Calculations on the (0001) surface of hcp Ni (P63/mmc) (16.1 Å film) with PBEsol yield an E$_{surf}$ of 2.24 J/m^2. In experiments on Ni (Fm-3m), the mean surface energy is 2.28 J/m².
With r²SCAN, we obtain for Ca$_3$H$_2$I$_4$(100) surface (I4/mmm, tetragonal) (t$_{film}$ = 17.9 Å) an E$_{surf}$ of 0.16 J/m^2.
Calculations on alpha-tantalum hemicarbide(10-10) surface (t$_{film}$ = 10.7 Å) with PBEsol yield an E$_{surf}$ of 3.94 J/m^2.
With vdW-DF-cx, we obtain for the (010) surface of TiGeSi (Fdd2) (4.3 Å film) (remark: doubtful: it includes the strain energy of another functional's geometry) an E$_{surf}$ of 1.90 J/m^2.
With PBE+D3(BJ), we obtain for rutile-type zinc difluoride(110) surface (t$_{film}$ = 6.8 Å) (remark: doubtful: it includes the strain energy of another functional's geometry) an E$_{surf}$ of 0.51 J/m^2.
With SevenNet-l3i5 (machine-learned potential), we obtain for the (010) surface of In₂GaAlAs₄ (Cm) (t_film = 10.4 Å) an E$_{surf}$ of 0.50 J/m^2.
With PET-MAD-S 1.6 (machine-learned potential), we obtain for Rb$_4$HCl$_3$(110) surface (P4/mmm, tetragonal) (t$_{film}$ = 9.7 Å) an E$_{surf}$ of 0.13 J/m^2.
With MACE-MPA-0 (machine-learned potential), we obtain for nickel antimony sulfide(001) surface (P2$_1$3, cubic) (t$_{film}$ = 11.7 Å) an E$_{surf}$ of 0.52 J/m^2.
With PET-OMat-S (machine-learned potential), we obtain for the (010) surface of monoclinic Ga2S3 (Cc) (6.6 Å film) an E$_{surf}$ of 0.34 J/m^2.
With PBEsol, we obtain for Au$_4$Mn(110) surface (I4/m, tetragonal) (t$_{film}$ = 13.7 Å) an E$_{surf}$ of 1.44 J/m^2.
Calculations on the (0001) surface of alpha-quartz GeO2 (P3221) (5.7 Å film) with rigid-ion Morse (force field) yield an E$_{surf}$ of 2.29 J/m^2.
Calculations on NiCo$_2$Si$_6$(100) surface (I4/mmm, tetragonal) (t$_{film}$ = 7.5 Å) with r²SCAN (remark: doubtful: it includes the strain energy of another functional's geometry) yield an E$_{surf}$ of 1.83 J/m^2.
Calculations on the (010) surface of TaNbN2 (Pmc21) (17.2 Å film) with PET-OMAD-S (machine-learned potential) yield an E$_{surf}$ of 1.13 J/m^2.
Calculations on Ti$_4$O$_5$(100) surface (I4/m, tetragonal) (t$_{film}$ = 6.6 Å) with PBE yield an E$_{surf}$ of 1.25 J/m^2.
Calculations on lithium bismuthate(11-20) surface (R-3c, rhombohedral) (t$_{film}$ = 5.4 Å) with PBEsol yield an E$_{surf}$ of 1.04 J/m^2.
With PBEsol, we obtain for the (111) surface of Cs2IrCl6 (Fm-3m) (17.5 Å film) an E$_{surf}$ of 0.08 J/m^2.
Calculations on ordered AlAs$_{0.5}$Sb$_{0.5}$(11-20) surface (R3m, rhombohedral) (t$_{film}$ = 12.7 Å) with PET-OMAD-S (machine-learned potential) yield an E$_{surf}$ of 0.61 J/m^2.
With PBEsol, we obtain for A-type yttrium(III) oxide(0001) surface (t$_{film}$ = 11.6 Å) an E$_{surf}$ of 0.86 J/m^2. Measurements on Y2O3 (cubic, Ia-3) find a mean surface energy of 1.66 J/m² (surface enthalpy).
With r²SCAN, we obtain for ordered Ga$_{0.5}$Al$_{0.5}$N(010) surface (Cm, monoclinic) (t$_{film}$ = 6.3 Å) (remark: doubtful: it includes the strain energy of another functional's geometry) an E$_{surf}$ of 2.16 J/m^2.
Calculations on the (010) surface of Pd3P (Pnma) (11.1 Å film) with PBE (remark: doubtful: it includes the strain energy of another functional's geometry) yield an E$_{surf}$ of 1.14 J/m^2.
With optB88-vdW, we obtain for Hf$_2$N$_2$O(100) surface (C2/m, monoclinic) (t$_{film}$ = 11.1 Å) (remark: doubtful: it includes the strain energy of another functional's geometry) an E$_{surf}$ of 1.96 J/m^2.
With PBEsol+D3(BJ), we obtain for ordered Mg$_{0.8}$Zn$_{0.2}$O(001) surface (Immm, orthorhombic) (t$_{film}$ = 14.8 Å) an E$_{surf}$ of 3.06 J/m^2.
Calculations on the (11-20) surface of Ga2AsSb (P3m1) (4.2 Å film) with r²SCAN+D3(BJ)-ATM yield an E$_{surf}$ of 0.53 J/m^2.
With PET-OMat-S+D3(BJ) (machine-learned potential), we obtain for the (110) surface of CsTlClI (P4mm) (13.7 Å film) an E$_{surf}$ of 0.14 J/m^2.
Calculations on the (11-20) surface of PtCoOSe (R3m) (4.6 Å film) with PBE (remark: doubtful: it includes the strain energy of another functional's geometry) yield an E$_{surf}$ of 0.63 J/m^2.
Calculations on the (110) surface of Mg2Si (Fm-3m) (9.0 Å film) with r²SCAN yield an E$_{surf}$ of 0.89 J/m^2.
Calculations on the (001) surface of NaLuO2 (I41/amd) (10.1 Å film) with PBE yield an E$_{surf}$ of 0.81 J/m^2.
Calculations on Al$_3$P$_2$As(11-20) surface (P3m1, trigonal) (t$_{film}$ = 9.8 Å) with r²SCAN+D3(BJ) (remark: doubtful: it includes the strain energy of another functional's geometry) yield an E$_{surf}$ of 1.11 J/m^2.
With PBEsol, we obtain for CoRe$_3$(10-10) surface (P6$_3$/mmc, hexagonal) (t$_{film}$ = 9.2 Å) (remark: doubtful: it includes the strain energy of another functional's geometry) an E$_{surf}$ of 3.82 J/m^2.
With PBEsol, we obtain for the (010) surface of Ni2GeSi (Pmn21) (15.8 Å film) an E$_{surf}$ of 1.99 J/m^2.
Calculations on the (001) surface of Na3PS4 (I-43m) (13.8 Å film) with PBE+D3 (remark: doubtful: it includes the strain energy of another functional's geometry) yield an E$_{surf}$ of 0.51 J/m^2.
With LDA, we obtain for delafossite silver aluminum oxide(11-20) surface (R-3m, rhombohedral) (t$_{film}$ = 8.6 Å) (remark: doubtful: it includes the strain energy of another functional's geometry) an E$_{surf}$ of 1.58 J/m^2.